Calculated properties

monoclinic ZnCd3MgTe5 in Cm, +2% biaxial strain in the (001) plane
functional: DFT-PBEsol
conduction-band effective mass: 0.08 m_0

rhombohedral NbTaNa2O6 in R-3
functional: DFT-PBE
ΔHf: -2.6 eV per atom